Simulation summary

When the aqueous equilibrium [Cu(C3H2O4)(H2O)2]⁻ ⇌ [Cu(C3H2O4)(OH)]²⁻ + H2O + H⁺ (ligand, in any protonation state: malonate) is calculated with ωB97M-V/C-PCM//B3LYP-D4 with no outer waters and a literature proton hydration energy (remark: the same calculation in ωB97M-V/SMD missed its lab check), the pKa at 25 °C is 11.3.

We ran LDA on PBEsol geometries on O randomly substituted for C in tantalum(IV) carbide [Fm-3m] (12.0 per 100 lattice sites, or 24% of the C sites) and found that its density of states at the Fermi level is 0.33 states/(eV atom).